CdHg2Te3 (C2), +3% uniaxial strain along [100], other dimensions held
functional: DFT-PBE
mean distance to the nearest neighbour: 2.741 Å
shortest distance from Te to its first shell of neighbours: 2.715 Å
longest distance from Te to its first shell of neighbours: 2.983 Å

HfSnGe<sub>2</sub>O<sub>8</sub> (Cmm2), +2.4% biaxial strain parallel to (010), zero out-of-plane strain
functional: DFT-PBEsol
mean distance to the nearest neighbour: 1.961 Å
shortest distance from O to its first shell of neighbours: 1.922 Å
longest distance from O to its first shell of neighbours: 2.116 Å

Ge<sub>8</sub>SiC (Imm2), sheared by +1.12% between the [100] and [010] axes
functional: DFT-PBE
mean distance to the nearest neighbour: 2.360 Å
shortest distance from C to its first shell of neighbours: 2.205 Å
longest distance from C to its first shell of neighbours: 2.205 Å

Ge2SSe, sheet, +2% biaxial strain in its plane
functional: DFT-PBEsol
mean distance to the nearest neighbour: 2.437 Å
height between the outermost atoms: 2.476 Å
shortest distance from Se to its first shell of neighbours: 2.509 Å
longest distance from Se to its first shell of neighbours: 2.655 Å

Cd2SeTe (R3m), on the lattice of Hg2SeTe
functional: DFT-PBEsol
mean distance to the nearest neighbour: 2.698 Å
mean distance from the Cd site to its 4 nearest neighbours: 2.745 Å

cubic SrTiO3 (Pm-3m), -3% biaxial strain in the (111) plane, other dimensions held
functional: DFT-PBEsol
mean distance to the nearest neighbour: 2.062 Å
shortest distance from Sr to its first shell of neighbours: 2.672 Å
longest distance from Sr to its first shell of neighbours: 2.728 Å

MgO (P42/mnm), on the lattice of ZnO
functional: DFT (LDA)
mean distance to the nearest neighbour: 1.929 Å
mean distance from the Mg site to its 4 nearest neighbours: 1.952 Å

Sr2RuO2S2 (Imm2), +2% biaxial strain in the (001) plane, other dimensions held
functional: DFT-r2SCAN
mean distance to the nearest neighbour: 2.332 Å
shortest distance from S to its first shell of neighbours: 2.406 Å
longest distance from S to its first shell of neighbours: 3.381 Å

CuInSn2 (P-3m1), on the lattice of AuInSn2
functional: DFT-PBEsol
mean distance to the nearest neighbour: 2.814 Å
mean distance from the Cu site to its 8 nearest neighbours: 2.814 Å

scandium aluminum oxide ScAl<sub>3</sub>O<sub>6</sub> (R3), using the GaAl<sub>3</sub>O<sub>6</sub> cell parameters
functional: DFT-PBEsol
mean distance to the nearest neighbour: 1.859 Å
mean distance from the Sc site to its 6 nearest neighbours: 2.083 Å

Ni2AgSn (Fm-3m), +3.6% biaxial strain in the (110) plane, other dimensions held
functional: DFT-PBEsol
mean distance to the nearest neighbour: 2.661 Å
shortest distance from Ag to its first shell of neighbours: 2.681 Å
longest distance from Ag to its first shell of neighbours: 2.718 Å

calcium bismuth selenide Ca<sub>2</sub>Bi<sub>2</sub>Se<sub>5</sub> (P-3m1), using the Pb<sub>2</sub>Bi<sub>2</sub>Se<sub>5</sub> cell parameters
functional: rev-vdW-DF2
mean distance to the nearest neighbour: 2.938 Å
mean distance from the Ca site to its 6 nearest neighbours: 2.981 Å

titanium (P6/mmm), uniaxial strain ∥ [11-20]: +1%, transverse dimensions constant
functional: DFT-PBE
mean distance to the nearest neighbour: 2.706 Å
shortest distance from Ti to its first shell of neighbours: 2.643 Å
longest distance from Ti to its first shell of neighbours: 3.017 Å

strontium hafnium iron oxide Sr<sub>2</sub>HfFeO<sub>6</sub> (Fm-3m), +1.6% biaxial strain parallel to (001), zero out-of-plane strain
functional: DFT-r2SCAN
mean distance to the nearest neighbour: 2.106 Å
shortest distance from Fe to its first shell of neighbours: 1.882 Å
longest distance from Fe to its first shell of neighbours: 1.946 Å

vanadium titanium aluminum carbide V<sub>3</sub>Ti<sub>3</sub>Al<sub>2</sub>C<sub>4</sub> (P3m1), sheared by +2.25% between the [0001] and [1-100] axes
functional: DFT-PBE
mean distance to the nearest neighbour: 2.171 Å
shortest distance from Al to its first shell of neighbours: 2.719 Å
longest distance from Al to its first shell of neighbours: 3.008 Å

TlSr2AsCl2 (P-6m2), on the lattice of KSr2AsCl2
functional: DFT-PBEsol
mean distance to the nearest neighbour: 3.110 Å
mean distance from the Tl site to its 6 nearest neighbours: 3.241 Å

rutile (titanium(IV) oxide), +1.5% biaxial strain parallel to (001), zero out-of-plane strain
functional: DFT-PBE
mean distance to the nearest neighbour: 1.967 Å
shortest distance from O to its first shell of neighbours: 1.967 Å
longest distance from O to its first shell of neighbours: 2.044 Å

intermetallic TiCuAl (I4mm), using the NiCuAl cell parameters
functional: DFT-PBEsol
mean distance to the nearest neighbour: 2.431 Å
mean distance from the Ti site to its 14 nearest neighbours: 2.659 Å

ZnGeCSe (I2<sub>1</sub>2<sub>1</sub>2<sub>1</sub>), +4.5% biaxial strain parallel to (100), zero out-of-plane strain
functional: DFT-PBEsol
mean distance to the nearest neighbour: 2.160 Å
shortest distance from Ge to its first shell of neighbours: 2.008 Å
longest distance from Ge to its first shell of neighbours: 2.008 Å

Ga<sub>3</sub>AsBi<sub>2</sub> (P3m1), using the Ga<sub>3</sub>AsSb<sub>2</sub> cell parameters
functional: DFT-PBEsol
mean distance to the nearest neighbour: 2.537 Å
mean distance from the Bi site to its 4 nearest neighbours: 2.638 Å

intermetallic Fe<sub>2</sub>CoAu (P4/mmm), -4.5% biaxial strain parallel to (110), zero out-of-plane strain
functional: DFT-PBE
remark: doubtful
mean distance to the nearest neighbour: 2.402 Å

cubic potassium metaniobate, +2% biaxial strain parallel to (001), zero out-of-plane strain
functional: DFT-PBEsol
mean distance to the nearest neighbour: 2.180 Å
shortest distance from Nb to its first shell of neighbours: 1.993 Å
longest distance from Nb to its first shell of neighbours: 2.033 Å

SiGe (P-3m1), +2.4% biaxial strain in the (0001) plane, other dimensions held
functional: DFT-PBEsol
mean distance to the nearest neighbour: 2.420 Å
shortest distance from Ge to its first shell of neighbours: 2.447 Å
longest distance from Ge to its first shell of neighbours: 2.487 Å

Cd<sub>2</sub>Zn<sub>2</sub>S<sub>3</sub>Te (Pmmm), using the Cd<sub>2</sub>Sn<sub>2</sub>S<sub>3</sub>Te cell parameters
functional: DFT-r2SCAN
mean distance to the nearest neighbour: 2.773 Å
mean distance from the Zn site to its 6 nearest neighbours: 2.898 Å